We ran MACE-MPA-0 (machine-learned potential) on Li$_{3}$Ba$_{2}$TaN$_{4}$ (C2/c, #15) and found that its volume is 15.7 Å^3/atom.
We ran HSE06 hybrid DFT on MgTaOs$_{2}$ (P4/mmm, #123) and found that its volume is 15.3 Å^3/atom.